First-principles data

Compound; Space group; experimental value; Theory; Result
BaSe (100) (Fm3̄m)/Si (111) (Fd3̄m) interface, fit 3; -; -; r2SCAN+rVV10; minimum interfacial distance 2.45 angstrom
NbTi₂B₄; Immm, #71; -; r2SCAN meta-GGA; compression modulus 250 GPa
Co6AlGe; P4/mmm; -; r2SCAN meta-GGA; "maximum local magnetic moment 1.99 μB; saturation magnetization 1.187 T; magnitude of the spin polarization at the Fermi level 13 %; E(lowest non-FM order) − E(FM) 149 meV per magnetic atom"
Tl/In₂AsP (110) interface; -; -; r2SCAN meta-GGA; γ_int 0.504 J/m2
NdPt₂ (111) (Fd3̄m)/Pt (111) (Fm3̄m) interface; -; -; r2SCAN+rVV10; "ideal work of separation (W_sep) 4.27 J/m2; minimum interfacial distance 2.60 angstrom; contact potential across the interface -2.19 eV"
NdSe₂ (100) (P2₁/c)/GaAs (110) (F4̄3m) interface; -; -; r2SCAN+rVV10; "ideal work of separation (W_sep) 0.644 J/m2; minimum interfacial distance 2.56 angstrom; interface dipole (ID) -0.0859 eV"
P63/mmc Ti3AlC2(0001) on Fm-3m Cu(111), fit 2; -; -; r2SCAN+rVV10; "ideal work of separation (W_sep) 4.18 J/m2; minimum interfacial distance 2.45 angstrom; contact potential across the interface -0.0925 eV"
Hg₀.₆₂₅Cd₀.₃₇₅Te/CdTe on CdTe(001); -; -; HSE06+SOC; "conduction band offset (CdTe relative to Hg₀.₆₂₅Cd₀.₃₇₅Te) 0.749 eV; valence band offset (Hg₀.₆₂₅Cd₀.₃₇₅Te relative to CdTe) 0.308 eV; computed band gap E_g of Hg₀.₆₂₅Cd₀.₃₇₅Te 0.210 eV; computed band gap E_g of CdTe 1.27 eV"
PdSe (110) (P4₂/mbc)/MgF₂ (110) (P4₂/mnm) interface; -; -; r2SCAN+rVV10; "ideal work of separation (W_sep) 0.174 J/m2; minimum interfacial distance 2.80 angstrom; interface dipole (ID) -0.426 eV"
Na (110) (Im3̄m)/Sc₂C (011̄1) (P3̄m1) interface, fit 3; -; -; r2SCAN+rVV10; "ideal work of separation (W_sep) 0.828 J/m2; minimum interfacial distance 2.66 angstrom; contact potential across the interface -0.178 eV"
Cr₂O₃ (0001) (R3̄c)/CdSe (111)A (F4̄3m) interface; -; -; r2SCAN+rVV10 with HSE06 band edges; "valence band offset (Cr₂O₃ relative to CdSe) -0.995 eV; conduction band offset (Cr₂O₃ relative to CdSe) 2.16 eV"
LaSi₂/InAs (001) interface; -; -; r2SCAN meta-GGA; γ_int -0.597 J/m2
LaAlO3/SrTiO3 on NaTa0.75Nb0.25O3(001); -; the interface of SrTiO3 with LaAlO3: valence band offset 0.35 eV (SrTiO3's edge is the higher, LaAlO3 film grown by molecular beam epitaxy on SrTiO3, core-level photoemission); a dielectric-dependent hybrid+SOC; "valence band offset (LaAlO₃ relative to SrTiO₃) -0.166 eV; computed band gap E_g of LaAlO₃ 5.39 eV; computed band gap E_g of SrTiO₃ 3.49 eV"
MgB₉N (0001) (R3̄m)/CdTe (111)B (F4̄3m) interface; -; -; r2SCAN+rVV10 with HSE06 band edges; "valence band offset (MgB₉N relative to CdTe) 0.0812 eV; conduction band offset (MgB₉N relative to CdTe) 1.14 eV"
WSe₂ (0001) (P6₃/mmc)/GaSb (110) (F4̄3m) interface, fit 3; -; -; r2SCAN+rVV10 with HSE06 band edges; "valence band offset (WSe₂ relative to GaSb) -0.544 eV; conduction band offset (WSe₂ relative to GaSb) 0.257 eV"
InP/In₀.₀₆₂₅Al₀.₇₅Ga₀.₁₈₇₅As on InP(110); -; -; HSE06+SOC; "conduction band offset (In₀.₀₆₂₅Al₀.₇₅Ga₀.₁₈₇₅As relative to InP) 0.385 eV; valence band offset (InP relative to In₀.₀₆₂₅Al₀.₇₅Ga₀.₁₈₇₅As) -0.206 eV; computed band gap E_g of InP 1.38 eV; computed band gap E_g of In₀.₀₆₂₅Al₀.₇₅Ga₀.₁₈₇₅As 1.56 eV"